{"compound": "ScRh3 on top of GaN(0001)", "method": "r²SCAN with HSE06 band edges", "remark": "this method failed its lab check", "electron barrier [eV]": 1.39, "hole barrier [eV]": 1.76}
{"compound": "Mg3La on c-BN(001)", "method": "r²SCAN with HSE06 band edges", "remark": "this method failed its lab check", "electron barrier [eV]": 4.42, "hole barrier [eV]": 1.36}
{"compound": "MoTeSe/WSeTe van der Waals heterostructure", "method": "r²SCAN+rVV10 with HSE06 band edges", "electron barrier from the lower sheet into the upper [eV]": -0.916}
{"compound": "I4/mmm Pt2Si(112) on a P6_3/mmc AgAlO2(10-10) substrate", "method": "r²SCAN+rVV10 with HSE06 band edges", "remark": "this method failed a lab check: a barrier's change between two metals on one substrate", "electron barrier [eV]": 1.35, "hole barrier [eV]": 1.53}
{"compound": "Rh on top of BeTe(001)", "method": "r²SCAN with HSE06 band edges", "remark": "this method failed a lab check: a barrier's change between two contacts on one III–V crystal; this method failed a lab check: a barrier's change between two nitrides or other such compounds on Si or Ge", "electron barrier [eV]": 2.04, "hole barrier [eV]": 0.36}
{"compound": "NiSb on top of CdSe(0001)", "method": "r2SCAN meta-GGA", "interface energy [J/m²]": 0.74}
{"compound": "In0.0625Ga0.9375N/Al0.5Ga0.5N heterojunction (substrate: In0.125Al0.875N(0001))", "method": "HSE06 + SOC", "electron barrier from the first layer into the second [eV]": 0.764, "calculated first layer's gap [eV]": 2.986, "calculated second layer's gap [eV]": 4.255}
{"compound": "Be on top of AlGaAs2(001)", "method": "r2SCAN meta-GGA", "interface energy [J/m²]": 1.61}
{"compound": "Fm-3m NbN(100)/P-4m2 Si3Ge(112) [diamond structure (110)] stack", "method": "r²SCAN+rVV10", "remark": "this method failed a lab check: work of separation", "work of separation [J/m²]": 1.90}
{"compound": "MoS2 on ZrS2", "method": "HSE06 with r²SCAN's spin-orbit shift", "calculated lower sheet's gap [eV]": 1.981, "calculated upper sheet's gap [eV]": 2.074}
{"compound": "P6/mmm SrPd5(10-10) on P-3m1 Sb2Te(0001)", "method": "r²SCAN+rVV10", "work of separation [J/m²]": 2.41, "shortest distance across [Å]": 2.49, "contact potential [eV]": 1.00}
{"compound": "Fm-3m Co2FeGa(110) on a Pnma Bi2S3(100) substrate", "method": "r²SCAN+rVV10 with HSE06 band edges", "remark": "this method failed a lab check: a barrier's change between two metals on one substrate", "hole barrier [eV]": 1.54}
{"compound": "WRh3 on top of Ge(111)", "method": "r2SCAN meta-GGA", "interface energy [J/m²]": 0.02}
{"compound": "F-43m CdSe(110) on F-43m GaSb(110)", "method": "r²SCAN+rVV10 with dielectric-dependent hybrid r²SCAN band edges", "remark": "this method missed its lab check", "conduction offset (film less substrate) [eV]": -0.45}
{"compound": "AlAs0.8125Sb0.1875/Cd0.1875Mg0.8125S0.9375Te0.0625 on Ge(110)", "method": "HSE06 + SOC", "hole barrier from the first layer into the second [eV]": 1.776, "calculated first layer's gap [eV]": 1.399, "calculated second layer's gap [eV]": 3.190}
{"compound": "Pbcn Mo2C(101) on a Fm-3m K2O(110) substrate", "method": "r²SCAN+rVV10 with HSE06 band edges", "remark": "this method failed a lab check: a barrier's change between two metals on one substrate", "electron barrier [eV]": 0.34, "hole barrier [eV]": 2.88}